organosilicate glass (SiCOH) with CH3/Si = 2/3 (Si₂₇C₁₈O₄₅H₅₄ model), reaction Si-O + H2O → Si-OH + H-O of one molecule with one Si-O bond, state: before adding the molecule, site: one bond picked for low E_TS, r = 1.63 Å, attacked Si coordination: 4 O, leaving O coordination: 2 Si at 126° to the bond | r2SCAN+rVV10 (remark: the glass is a bond-switching model) | Bader effective charge of the Si being attacked: 3.26 e | partial charge (Bader) on the leaving O: -1.64 e
non-crystalline SiCN hydrogenated to 39 at.% H (cell formula Si₃₆N₂₂C₂₈H₅₄), reaction Si-CH3 + HCl → Si-Cl + CH4 of one molecule with one Si-CH3 bond, reactant state with the molecule at one bond selected as typical: 1.86 Å long, 2 N and 2 C on the attacked Si, 3 H and 1 Si on the outgoing C, whose other bonds lie at 110°, 110° and 113° to it | r2SCAN+rVV10 (remark: the glass is a bond-switching model) | Bader effective charge of the Si being attacked: 2.97 e | partial charge (Bader) on the leaving C: -0.76 e | Bader charge on the Cl atom of the molecule: -0.37 e | Bader effective charge of the H atom that undergoes transfer: 0.31 e